Crystal  Symmetry  Theory  Result
Pt4AuP  C2/c  DFT (r2SCAN)  absorption of a small sphere in water (400 to 700 nm) 15 μm²/μm³; absorption of a small sphere in water (700 to 1350 nm) 5.2 μm²/μm³
rhombohedral RbTlGa2Cl8  R-3  r²SCAN+rVV10 shifted to the HSE06 gap  refractive index at 589 nm (across c) 1.75; refractive index at 589 nm (along c) 1.77
ZrNb  P4/nmm  DFT (r2SCAN)  colour CIELAB (L*) 80; colour CIELAB (a*) 4; colour CIELAB (b*) 3; colour CIELAB (C*) 5
SrCaSnN  Cmcm  DFT (r2SCAN)  mean Bader charge (Sr) 1.35 e; mean Bader charge (Ca) 1.39 e; mean Bader charge (Sn) -0.74 e; mean Bader charge (N) -2.00 e
orthorhombic Mg3CuAu2  Cmmm  DFT (r2SCAN)  unscreened plasma energy of free electrons 8.12 eV; least unscreened plasma energy over polarisations 7.99 eV; lowest plasmon 8.54 eV; plasmonic quality −ε1/ε2 at 633 nm 1.9; sunlight absorbed by an opaque piece 15 %; daylight through a 10 nm film 24 %
trigonal AgAl2  P-3m1  DFT (r2SCAN)  reflectance (450 nm) 79 %; reflectance (550 nm) 75 %; reflectance (633 nm) 80 %; reflectance (650 nm) 80 %
monoclinic C12H18N2O2  P2_1/c  r²SCAN+SOC  valence spin splitting 0.00 meV; valence spin splitting coefficient α 0.00 eV Å; conduction spin splitting 0.00 meV; conduction spin splitting coefficient α 0.00 eV Å
ZnMnBr4  R-3m  r²SCAN+U+rVV10  nearest neighbours (Zn–Br) 2.63 Å; nearest neighbours (Mn–Br) 2.68 Å
CuGa2Se3I  Cm  r²SCAN+rVV10  hole mass (along b) 0.33 m_e; hole mass (at 3° from c) 1.8 m_e; hole mass (at 3° from the normal to the bc plane) 15 m_e
GaRuF6  R-3  DFT (r2SCAN)  nearest neighbours (Ga–F) 1.89 Å; nearest neighbours (Ru–F) 2.00 Å
orthorhombic La4CuAu3  Pmm2  DFT (r2SCAN)  electrons per atom (filled shells, La 5d) 2.2; band centre from the Fermi level (filled shells, La 5d) -2.04 eV; electrons per atom (filled shells, La 4f) 0.2; band centre from the Fermi level (filled shells, La 4f) -2.02 eV; electrons per atom (filled shells, Cu 3d) 9.7; band centre from the Fermi level (filled shells, Cu 3d) -3.05 eV
orthorhombic La2NiCuCd4  Amm2  DFT (r2SCAN)  volume 22 Å³ per atom
monoclinic Sr2Pd2Si  C2/c  DFT (r2SCAN)  interband ε2 (3 eV) 6.5; interband ε2 (5 eV) 5.2
monoclinic FeN4  C2/m  DFT (r2SCAN)  mean Bader basin volume (Fe) 11.2 Å³; mean Bader basin volume (N) 8.9 Å³
V2Fe3Al  Cmmm  DFT (r2SCAN)  largest spin moment within a sphere 1.80 μB
tetragonal La2Pd4CuZn3  P-4m2  DFT (r2SCAN)  reflectance (450 nm) 48 %; reflectance (550 nm) 52 %; reflectance (633 nm) 57 %; reflectance (650 nm) 59 %